Calculated properties

compound, symmetry, system, lab value, theory, remark, result
B2 NiAl, -, at 2.5 GPa, NiAl (Pm-3m) at ambient pressure: bulk modulus = 166 GPa, PET-OMAD-S (machine-learned potential), -, compression modulus 167 GPa
TiHfCN, No. 123, -, -, DFT-r2SCAN, doubtful: it includes the strain energy of another functional's geometry, ΔHf -1.6 eV/atom